Simulation summary

Compound & Space group & System & Functional & Remark & Result \\
\hline
CeRuSn & C2/m & (001) surface, 14.4 Å film & PET-OMat-S (machine-learned potential) & - & surface energy per unit area 1.00 J/m^2 \\
LaFeIrSi$_{2}$(100) surface & I$\bar{4}$m2, #119 & 8.1 Å slab & r²SCAN & - & WF 3.86 eV \\
Zr$_{3}$Pd$_{4}$Sb$_{4}$ & I$\bar{4}$2m, #121 & - & SCAN & doubtful: it includes the strain energy of another functional's geometry & heat of formation -0.92 eV per atom \\
Sr$_{2}$Au$_{3}$Ag(010) surface & Cm, #8 & 7.1 Å slab & HSE & - & WF 3.41 eV \\
CdGa$_{6}$N$_{2}$P$_{5}$ & C2, #5 & distant dopant pair & HSE & doubtful: it includes the strain energy of another functional's geometry & pair interaction energy (negative = attractive) -0.331 eV \\
Au2Ga5 & C2/c & (001) surface, 4.9 Å film & PBEsol+D3(BJ) & doubtful & N(E) within ~0.2 eV of E$_{F}$ 0.409 states/eV per atom \\
BaZnGa & P6$_{3}$/mmc, #194 & - & r2SCAN+SOC & - & theoretical energy gap 0.00 eV \\
Ga$_{4}$Al$_{3}$Sb$_{7}$ & R3, #146 & zinc dopant on a gallium site (site 2 of 2), 1 out of 8 & SOGGA & - & substitution energy 0.55 eV \\
CaBe2Ge2-type ThCo$_{2}$P$_{2}$(100) surface & - & 8.0 Å slab & DFT-LDA & - & WF 4.08 eV \\
scheelite-type CaMoO$_{4}$(001) surface & - & 11.3 Å slab & GGA-PBEsol & - & surface energy per unit area 0.47 J/m^2 \\
NiV$_{2}$F$_{12}$ & P$\bar{1}$, #2 & atomically thin sheet, 1L & rVV10 & doubtful & electron band mass 7.42 mₑ \\
NbPd & - & (100)-oriented film, approximately 9 Å thick, indexed in the ordered unit cell, with V on the outermost Nb sites & HSEsol & - & N(E) within ~0.2 eV of E$_{F}$ 0.454 states/eV per atom; spin polarization around the Fermi energy 23.98 %; largest local magnetic moment (spin contribution) 2.079 Bohr magnetons \\
Cu2Al2TeSeS2 & P1 & - & PET-MAD-S 1.6+D3(BJ) (machine-learned potential) & - & V/N 20.8 Å³ per atom \\
NaLaHf$_{2}$O$_{6}$ & Imm2, #44 & antimony dopant on a hafnium site, 1 out of 8 & r²SCAN & doubtful: the moment doesn't fit the electron count, so bands are partly filled on this k-mesh & total magnetization of the cell 0.778 Bohr magnetons; largest local magnetic moment (spin contribution) 0.166 Bohr magnetons \\
ordered Mg$_{0.5}$Hg$_{0.5}$Te & Pmn2$_{1}$, #31 & indium dopant on a mercury site, 1 out of 8 & r²SCAN & - & substitution energy 0.20 eV \\
GaAl$_{2}$N$_{2}$As & P1, #1 & - & HSE12s & - & N(E) within ~0.4 eV of E$_{F}$ 0.036 states/eV per atom \\
MnNi$_{2}$Zn & P4/mmm, #123 & neutral manganese monovacancy, 32-site supercell & PBEsol+DMFT & - & max. long-lived d moment (PM state) 3.603 Bohr magnetons; maximum short-time (τ = 0) d-shell moment 3.731 Bohr magnetons \\
Cs$_{3}$CdCl$_{5}$ & I4/mcm, #140 & neutral native cesium interstitial, 36 atoms per supercell, pure elements as reference & MS0 & doubtful: it includes the strain energy of another functional's geometry & defect formation energy 0.59 eV \\
ScRh4Ga3 & R-3m & - & r2SCAN+SOC & doubtful: it includes the strain energy of another functional's geometry & heat of formation -0.90 eV per atom \\
ThCd2 & P6/mmm & - & rev-vdW-DF2 & doubtful: it includes the strain energy of another functional's geometry & heat of formation -0.20 eV per atom \\
IrSn2 & Fm-3m & In substituting for Sn, 1 in 16 & r²SCAN & - & substitution energy -0.04 eV \\
Ba$_{2}$Pd$_{4}$AuGe$_{3}$ & P$\bar{4}$m2, #115 & mercury dopant on a gold site, 1 out of 4 & r²SCAN & - & N(E) within ~0.4 eV of E$_{F}$ 0.495 states/eV per atom \\
Sc$_{4}$PdIn$_{3}$ & P4/mmm, #123 & - & GGA-PBEsol & - & elastic tensor component C$_{33}$ 92.74 GPa; elastic tensor component C$_{44}$ 56.92 GPa; Poisson's ratio (Hill) 0.324 \\
GeSi$_{6}$C(11$\bar{2}$0) surface & R3m, #160 & 9.2 Å slab & DFT-LDA & doubtful: it includes the strain energy of another functional's geometry & surface energy per unit area 1.35 J/m^2 \\